First-principles data

Calculations on the MoF5/Mo(111) adsorption system with detailed balance with unit sticking on rev-vdW-DF2 (remark: this method missed its lab check on binding energies; some starts fell apart, so it may be short-lived) yield a log10 of the desorption rate constant in s⁻¹ (200 °C) of -33.0, a log10 of the desorption rate constant in s⁻¹ (300 °C) of -24.0 and a log10 of the desorption rate constant in s⁻¹ (400 °C) of -17.7.